Within HISS, an As dangling bond (backed by two Ga and one In) with added Cl near the interface of Al2O3 on In0.5Ga0.5As(110) (1.0 Å into the In0.5Ga0.5As from interface 2, the lower (110) face of In0.5Ga0.5As against Al2O3) (remark: one site in one model; the site was built around H, so may be tight; a lower structure may be missing; the passivant also bonds to other atoms; a nearby site is lower; a lower state of another sort isn't counted; not checked against measurements) is found to have a dissociation energy for release of a free Cl atom, defect charge q = 0 in both initial and final states of 1.40 eV, a Cl binding energy Eb (free-atom reference, EF at the In₀.₅Ga₀.₅As VBM, positive = bound) of 1.40 eV, an energy cost of removing the bound Cl as a free atom with EF at mid-gap of In₀.₅Ga₀.₅As of 0.99 eV and an energy gain on capture of a neutral Cl atom from vacuum (Fermi level at the In₀.₅Ga₀.₅As conduction-band minimum, positive if exothermic) of 0.57 eV.
Cl-decorated O vacancy near the interface of amorphous La₂O₃ on amorphous SiO₂ (depth in a-La₂O₃ = 1.8 Å, relative to interface 1) was studied in HISS (remark: one site in one model; includes a wider rearrangement of the stack; not checked against measurements), where its detachment energy of chlorine as a free atom when the Fermi level lies at the conduction band edge of amorphous La₂O₃ equals 5.65 eV.